Simulation summary

* Y2Rh3Al (No. 166): HSE (remark: doubtful: it includes the strain energy of another functional's geometry) formation enthalpy -1.1 eV/atom
* ordered InTe0.5Se0.5 (No. 8), uniaxially strained by +2% along [010]: r²SCAN+D3(BJ) (remark: without LO-TO splitting) highest-frequency Γ mode without LO–TO splitting 206 cm^-1